First-principles data

Task: estimate the r2SCAN result for rhombohedral MgZnMnTi3O8 (space group R3m, no. 160).
Answer: atomic volume 10.9 Å³ per atom

Task: estimate the r2SCAN+rVV10 result for Ca2HfSnN4 (space group C2/m).
Answer: atomic volume 13.0 Å³ per atom